Sc2Pd4GaAl in P-3m1 was studied in r2SCAN meta-GGA, where its hyperbolic spectral bandwidth Δ(ħω) equals 0.00 eV and its average interband contribution to Im(ε) in the 800–2500 nm range equals 28.